Compound  Space group  Case  Functional  Remark  Formation energy [eV atom⁻¹]
Ge1 Si3 Ta1 Ti3  Pm, No. 6  -  PBE  -  -0.64
Al2B2N3As  Amm2  -  PBE  -  -0.31
BaGa2HfO6 (barium gallium hafnium oxide)  I-42m, No. 121  -  SevenNet-0 (machine-learned potential)  -  -2.35
HfVO4 (hafnium vanadium oxide)  -  two-dimensional (2D) nanosheet  PBEsol  -  -2.77
W3Si  P42/nbc  -  MACE-MPA-0 (machine-learned potential)  -  -0.06
InGaAl2Sb4 (indium gallium aluminum antimonide)  P3m1, No. 156  -  r²SCAN  doubtful: it includes the strain energy of another functional's geometry  -0.24
Pb2SnHfO6 (lead tin hafnium oxide)  R3m, No. 160  -  PBE  -  -1.91
KAsCO  R3m  -  PBEsol  -  -0.45